We ran transition-state theory on rev-vdW-DF2//r2SCAN+rVV10 on the reaction O-H* + HfI4 → O-HfI3* + HI on TiN(111) capped by 1 ML O in the next-layer N positions, with one in three O bearing H (A = 0.93 nm², P = 10 Pa) (remark: not checked against measurements) and found that its Arrhenius activation energy for desorption of the gaseous product at 250 °C is 0.26 eV and its lg(k_des/s⁻¹) for gaseous product desorption, T = 250 °C is 12.2. We ran rev-vdW-DF2//r2SCAN+rVV10 on H2S/β-Si3N4(10-10) (clean surface) (adsorbed as the whole molecule, 0.76 per square nanometre) (remark: not checked against measurements) and found that its binding energy to the surface (negative if bound) is -1.09 eV. When the reaction Hf* + 4 F* + HCOOH(g) → Hf vacancy + HfF3(HCOO)(g) + HF(g) at a top Hf atom (originally bonded to already come out onto the surface, 6.3 Å from its site, and has 6 F) on fluorinated (-111) facet of m-HfO2 carrying 18.3 F per square nanometre (with surface reconstruction, 1.31 nm² surface cell) is calculated with rev-vdW-DF2//r2SCAN+rVV10 (remark: r2SCAN+rVV10 missed its lab check on which materials etch; the surface has many rebuilt forms, and lower ones may exist; the surface is metastable, as it has a lower form), the ΔE_overall per atom removed is 2.50 eV. When Sn on P's site in zinc-blende BP (F-43m) (charge -1) is calculated with HSE, the isotropic on-site force constant of Sn is 21.4 eV/Å². We ran r2SCAN+rVV10 on hydroxylated β-Ga2O3(010), with 5.8 terminal OH and 5.8 bridging OH per nm², after adsorbing 2.9 HCl per nm² (1.37 nm² cell) and found that its average Bader charge on added H atoms coordinated to 1 O is 0.64 e and its mean length of the H-O bonds formed by added H with O coordination number 1 is 1.001 Å. We ran transition-state theory on HSE06-D3(BJ)//r2SCAN+rVV10 on the reaction O-H* + Ru(tmm)(CO)3 → O-Ru(CO)3(tmm·H)* (Ru(tmm)(CO)3 = tricarbonyl(trimethylenemethane)ruthenium) at a full inhibitor layer of CF3COOH (bound by CF3COOH + OH* → C2O2F3* + H2O; 3.4 per nm²) on amorphous SiO2 with 4.1 OH/nm² (A = 1.45 nm², P = 10 Pa) (remark: not checked against measurements; a higher saddle may lie on the way; from a constrained structure, not a true saddle; one patch of a glass that a learned potential made; the slab has a lower form; with estimated vibrations) and found that its decadic logarithm of the rate coefficient in s⁻¹ for reaction out of the adsorbed state at 250 °C is -7.8. We ran rev-vdW-DF2 on r2SCAN+rVV10 geometries on the reaction Si-H + H2O → Si-OH + H2 of one molecule with one Si-H bond in Si36N22C28H54 model of a-SiCN:H at 39 at% H (Si–H 1.49 Å, one bond taken as typical, target Si bearing 1 H, 1 N and 2 C, outgoing H linked to 1 Si) (remark: the same calculation in r2SCAN+rVV10 missed its lab check on reaction energies; the glass is a bond-switching model) and found that its reaction energy (relative to the gas-phase molecule and pristine glass, by-product in the gas phase, negative if exothermic) is -0.88 eV. We ran PBEsol + Boltzmann transport with electron-phonon scattering on gamma-ZrH (P42/mmc, No. 131) (remark: the same calculation in r2SCAN missed its lab check on Hall coefficients for a constant mean free path; so anisotropic that a polycrystal's value can lie far from the mean) and found that its ordinary Hall coefficient for B ∥ a and ω_cτ ≪ 1 at 295 K (R_H < 0 for electrons) is -0.091 ×10⁻¹⁰ m³/C, its weak-field ordinary Hall constant at 295 K for a c-axis field (positive if hole-like) is 2.13 ×10⁻¹⁰ m³/C, its directional mean of the ordinary Hall coefficient for ω_cτ ≪ 1 at 295 K (R_H < 0 for electrons) is 0.650 ×10⁻¹⁰ m³/C and its lattice-scattering-limited Hall mobility at 295 K based on averages over directions is 2.6 cm2/V·s. We ran LDA on r2SCAN+rVV10 geometries on the Al(111)/wz-Al0.67Sc0.33N(0001)/Al(111) heterostructure under short-circuit conditions (8 cation planes thick, ordered alloy with zigzag chains of the rarer cation, fcc Al strained to fit the film, abrupt single-domain model, with 1/3 F added for each outermost cation at its top interface, polarized away from the top interface) (remark: not checked against measurements; an electrode reconstructed; an electrode reconstructed in the reference capacitor) and found that its change in electron barrier height at the top interface relative to the stoichiometric interface is 0.61 eV. When the reaction Ru(C2H5)Cp(CO)2* + O* → Ru(CH3CH)Cp(CO)2* + OH* on Ru(10-11) is calculated with r2SCAN+rVV10//rev-vdW-DF2 (remark: the same calculation in rev-vdW-DF2 missed its lab check), the activation energy E_a (reference: reactants adsorbed separately) is 1.50 eV. We ran CCSD(T)//PBE0-D3(BJ) on the gas-phase reaction MnCl(CO)5 → Mn(CO)5 + Cl (remark: a large T1 diagnostic) and found that its bond dissociation enthalpy, ΔH_298 is 316.1 kJ/mol. We ran PBEsol on rescaled r2SCAN geometries on a freestanding (110) thin film (t = 2.23 nm) of Mo (Im-3m, No. 229) ([001] transport, 10 ML slab, 300 K) (remark: not checked against measurements) and found that its Sharvin conductance per unit width is 38.3 G₀/nm, its area-specific ballistic conductance G_bal/A is 1.34 ×10¹⁵ S/m², its ballistic conductance per area normalized to the bulk value is 1.02 and its electrical conductivity normalized to the bulk value for the same constant relaxation time is 0.892. We ran ωB97M-V//ωB97X-D3(BJ) on the gas-phase dissociative ionization e⁻ + InF3(NHMe2) → InF3 + HNMe2⁺ + 2 e⁻ (remark: not checked against measurements) and found that its thermochemical threshold at 0 K is 9.85 eV. We ran r²SCAN on an H atom (neighbours Ga at 1.56 Å (which has 4 O), Ga at 2.03 Å (5 O); nearest O at 2.32 and 2.45 Å) at interstitial H (charge -1; as H on metal; nearest metals Ga at 1.6 Å, Ga at 2.0 Å, Ga at 2.4 Å, In at 3.1 Å and Ga at 3.2 Å) in amorphous oxide of In and Ga in the atomic ratio 1:5 (remark: such values missed their lab check, which had only other elements; a learned potential made the glass; usually not the lowest form at this charge) and found that its ²H quadrupole coupling constant C_Q is 0.069 MHz and its asymmetry η_Q of the quadrupole coupling tensor is 0.52. When an O atom (bonded to 2 Ga and 1 Zn; 3.52 Å from the defect) at interstitial H (charge -1; as a hydroxyl; nearest metals Zn at 2.5 Å, In at 2.7 Å, Ga at 2.8 Å, In at 2.8 Å and In at 3.0 Å) in amorphous In-Ga-Zn oxide (In:Ga:Zn = 1:3:2) is calculated with r²SCAN (remark: such values missed their lab check; a learned potential made the glass; metals trap two of the electrons, and in HSE06 such forms are almost never as stable as charge +1; includes a lasting rearrangement of the glass), the C_Q (e²qQ/h) of ¹⁷O is 3.97 MHz and the asymmetry η_Q of the quadrupole coupling tensor is 0.49. When a freestanding (110) thin film (t = 1.39 nm) of Cu (Fm-3m, No. 225) (11 ML thick) is calculated with PBEsol on rescaled r2SCAN geometries (remark: not checked against measurements), the excess energy with respect to bulk at 0 K is 0.191 eV atom⁻¹ and the excess energy per unit nominal surface area at 0 K is 1.88 J/m².